Computed values

BaAgTeF in P4/nmm, interstitial H by the study of a defect (r2SCAN+rVV10, against HSE06's band edges) => defect formation energy (DFE) with E_F at the center of the band gap, under defect-favoring growth conditions 2.28 eV, H⁺ interstitial formation energy at the valence band edge 1.31 eV